DFT results

| crystal | symmetry | system | theory | result |
|---|---|---|---|---|
| nickel(II) aluminate | I41/amd | Li dopant on a Ni site (Li_Ni), site fraction 1/4 | PBEsol | average DOS within approximately ±0.4 eV of the Fermi level 0.289 states/eV per atom; near-EF spin polarization -99.85 %; total magnetic moment per cell 7 Bohr magnetons; maximum spin magnetic moment on a single atom 1.679 Bohr magnetons |
| CaAl2Si2-type Mg2BaAs2 | P-3m1 | (11-20) facet, 13.4 Å thin film | r2SCAN | electron affinity (EA) 2.5 eV |
| SrPdSb | - | (11-20) film, about 9 Å thick (on the ordered crystal's own axes), with Bi for the outermost Sb | PBEsol | E_vac − EF 3.9 eV |
| Ga4RuFe3In4 | Imm2 | - | PBEsol | total magnetic moment per atom 0.2 μB/atom |